formula	case	theory	remark	result
reaction Ru(chd)(CO)3* → Ru(CO)3* + chd* on Ru(0001) precovered with 3.8 NH per nm²	1.59 nm² cell, chd: 1,3-cyclohexadiene	harmonic transition-state theory on r2SCAN+rVV10//rev-vdW-DF2	the same calculation in rev-vdW-DF2 missed its lab check on clean surfaces' barriers; the barrier may be too high, as the path starts above the reactants' lowest state; only an estimate, as no saddle converged; may be too fast, as any rise to the separated fragments isn't counted	log10 of the forward rate constant in s⁻¹ at 200 °C -11.6; log10 of the forward rate constant in s⁻¹ at 300 °C -7.0; log10 of the forward rate constant in s⁻¹ at 400 °C -3.8; log10 of the reactive uptake coefficient at 300 °C, excluding site blocking by the layer 0.0
reaction Al(N(CH3)2)(CH3)2* → Al(CH3)2* + N(CH3)2* on Mo(111)	-	harmonic transition-state theory on optB88-vdW//rev-vdW-DF2	the same calculation in rev-vdW-DF2 missed its lab check on barriers; only an estimate, as no saddle converged	log10 of the forward rate constant in s⁻¹ at 200 °C 8.0; log10 of the forward rate constant in s⁻¹ at 300 °C 8.9; log10 of the forward rate constant in s⁻¹ at 400 °C 9.6; log10 of the site-normalized backward rate constant in s⁻¹ at unit coverages, 300 °C 9.9; log10 of the probability of reaction per surface impingement from the gas at 300 °C 0.0